DFT results

r2SCAN-D4//ωB97X-D3(BJ) run on removal of one fluorine atom from a free CF3CH=CHF molecule to leave CHFCHCF2, parent molecule: (E)-1,3,3,3-tetrafluoropropene (remark: not checked against measurements) finished: energy required to break the bond at T = 0 K = 4.73 eV
r2SCAN-D4//ωB97X-D3(BJ) run on the gas-phase dissociation SiEt(NMe2)2 → SiEt(NMe2) + NMe2 (remark: not checked against measurements) finished: energy required to break the bond at T = 0 K = 2.28 eV
CCSD(T)//ωB97X-D3(BJ) run on gas-phase dissociation SiMe2(vinyl) → SiMe2 + C2H3 (remark: not checked against measurements) finished: energy required to break the bond at T = 0 K = 3.08 eV
PBE0-D3(BJ)//ωB97X-D3(BJ) run on splitting of a free CoF(NH2) molecule into neutral Co(NH2) and F fragments (remark: not checked against measurements) finished: energy required to break the bond at T = 0 K = 5.36 eV
B2GP-PLYP-D3(BJ)//ωB97X-D3(BJ) run on gas-phase dissociation n-C3F7OCH3 → CH3OCF2CFCF3 + F, parent molecule: heptafluoropropyl methyl ether (remark: not checked against measurements) finished: energy required to break the bond at T = 0 K = 4.89 eV
PBE0-D3(BJ)//ωB97X-D3(BJ) run on gas-phase dissociation GaMe3(AsH3) → GaMe3 + AsH3 (remark: not checked against measurements) finished: energy required to break the bond at T = 0 K = 0.27 eV
ωB97M-V//ωB97X-D3(BJ) run on the gas-phase dissociation HfCl4(thf) → HfCl3(thf) + Cl, thf: tetrahydrofuran (remark: not checked against measurements) finished: energy required to break the bond at T = 0 K = 5.18 eV
B2GP-PLYP-D3(BJ)//ωB97X-D3(BJ) run on splitting of a free TeO2(OH) molecule into neutral TeO(OH) and O fragments (remark: not checked against measurements) finished: energy required to break the bond at T = 0 K = 2.40 eV
B2GP-PLYP-D3(BJ)//ωB97X-D3(BJ) run on the gas-phase dissociation CHI → CH + I (remark: not checked against measurements; a ground state's spin is unsure) finished: energy required to break the bond at T = 0 K = 2.61 eV
r2SCAN-D4//ωB97X-D3(BJ) run on gas-phase dissociation MoMe(CO) → Mo(CO) + CH3 (remark: not checked against measurements) finished: energy required to break the bond at T = 0 K = 2.41 eV
r2SCAN-D4//ωB97X-D3(BJ) run on gas-phase dissociation HNEt2 → NHEt + C2H5, parent molecule: diethylamine (remark: not checked against measurements) finished: energy required to break the bond at T = 0 K = 3.06 eV
ωB97M-V//ωB97X-D3(BJ) run on gas-phase dissociation VO(OMe)3 → V(OMe)3 + O (remark: not checked against measurements) finished: energy required to break the bond at T = 0 K = 5.81 eV
r2SCAN-D4//ωB97X-D3(BJ) run on reaction CuF(NH2)(g) → CuF(g) + NH2(g) (remark: not checked against measurements; the double hybrid and the other functionals disagree) finished: energy required to break the bond at T = 0 K = 3.10 eV
PBE0-D3(BJ)//ωB97X-D3(BJ) run on the gas-phase dissociation Ru(EtCp)Et(CO) → RuEt(CO) + EtCp (remark: not checked against measurements) finished: energy required to break the bond at T = 0 K = 4.00 eV
PBE0-D3(BJ)//ωB97X-D3(BJ) run on the gas-phase dissociation MoO2Br → MoO2 + Br (remark: not checked against measurements) finished: energy required to break the bond at T = 0 K = 3.92 eV
ωB97M-V//ωB97X-D3(BJ) run on splitting of a free IrCl(CO) molecule into neutral Ir(CO) and Cl fragments (remark: not checked against measurements) finished: energy required to break the bond at T = 0 K = 3.50 eV
B2GP-PLYP-D3(BJ)//ωB97X-D3(BJ) run on gas-phase dissociation 4-ClC6H4NH2 → C6H6N (SMILES Nc1cc[c]cc1) + Cl, parent molecule: 4-chloroaniline (remark: not checked against measurements) finished: energy required to break the bond at T = 0 K = 4.18 eV
r2SCAN-D4//ωB97X-D3(BJ) run on gas-phase dissociation InMe(NiPr2) → InMe + NiPr2 (remark: not checked against measurements) finished: energy required to break the bond at T = 0 K = 1.03 eV
B2GP-PLYP-D3(BJ)//ωB97X-D3(BJ) run on reaction WF2(NH2)(g) → WF2(g) + NH2(g) (remark: not checked against measurements; a ground state's spin is unsure) finished: energy required to break the bond at T = 0 K = 3.85 eV
ωB97M-V//ωB97X-D3(BJ) run on gas-phase dissociation TeHEt → TeEt + H (remark: not checked against measurements) finished: energy required to break the bond at T = 0 K = 2.68 eV
ωB97M-V//ωB97X-D3(BJ) run on Rh–NO bond cleavage in gas-phase Rh(NO) (remark: not checked against measurements; unsure, as CCSD(T) disagrees; a ground state's spin is unsure; an atom's spin-orbit lowering may be too small) finished: energy required to break the bond at T = 0 K = 2.25 eV
CCSD(T)//ωB97X-D3(BJ) run on gas-phase dissociation HfF2(NMe2) → HfF2 + NMe2 (remark: not checked against measurements; the spin-orbit correction may lower a closed shell slightly too much) finished: energy required to break the bond at T = 0 K = 3.82 eV
CCSD(T)//ωB97X-D3(BJ) run on splitting of a free HfF3(NH3) molecule into neutral HfF2(NH3) and F fragments (remark: not checked against measurements; the spin-orbit correction may lower a closed shell slightly too much) finished: energy required to break the bond at T = 0 K = 6.58 eV
ωB97M-V//ωB97X-D3(BJ) run on splitting of a free GeBrI3 molecule into neutral GeI3 and Br fragments (remark: not checked against measurements) finished: energy required to break the bond at T = 0 K = 2.85 eV
r2SCAN-D4//ωB97X-D3(BJ) run on gas-phase dissociation Ta(NtBu)(NEtMe)3 → Ta(NEtMe)3 + NtBu (remark: not checked against measurements) finished: energy required to break the bond at T = 0 K = 6.16 eV
ωB97M-V//ωB97X-D3(BJ) run on the gas-phase dissociation RuH(CO)3 → RuH(CO)2 + CO (remark: not checked against measurements) finished: energy required to break the bond at T = 0 K = 1.50 eV
r2SCAN-D4//ωB97X-D3(BJ) run on the gas-phase dissociation SnF3Br → SnF2Br + F (remark: not checked against measurements) finished: energy required to break the bond at T = 0 K = 4.48 eV
B2GP-PLYP-D3(BJ)//ωB97X-D3(BJ) run on gas-phase dissociation Ti(NEtMe)2 → Ti(NEtMe) + NEtMe (remark: not checked against measurements; a ground state's spin is unsure) finished: energy required to break the bond at T = 0 K = 3.65 eV
r2SCAN-D4//ωB97X-D3(BJ) run on the gas-phase dissociation CF3CH2OH → OCH2CF3 + H, parent molecule: 2,2,2-trifluoroethanol (remark: not checked against measurements) finished: energy required to break the bond at T = 0 K = 4.27 eV
CCSD(T)//ωB97X-D3(BJ) run on the gas-phase dissociation Si(NHMe) → Si + NHMe (remark: not checked against measurements) finished: energy required to break the bond at T = 0 K = 4.15 eV
ωB97M-V//ωB97X-D3(BJ) run on reaction W(CO)5(NH3)(g) → W(CO)5(g) + NH3(g) (remark: not checked against measurements) finished: energy required to break the bond at T = 0 K = 1.39 eV
B2GP-PLYP-D3(BJ)//ωB97X-D3(BJ) run on the gas-phase dissociation Si(CF3)Cl2 → Si(CF3)Cl + Cl (remark: not checked against measurements) finished: energy required to break the bond at T = 0 K = 3.23 eV